Crystal & Space group & Method & Remark & Enthalpy of mixing ΔH_mix from the C2/m end members AuAg2In4 and AuCu2In4 [meV/atom] \\
\hline
triclinic In8Ag3CuAu2 & P1 & HSE & doubtful: it includes the strain energy of another functional's geometry & 5.623 \\